Computed values

- Sr3SnGe2F18 in #71: PBEsol alloy formation enthalpy from the Fm-3m parent compounds SrSnF6 and SrGeF6 4.000 meV/atom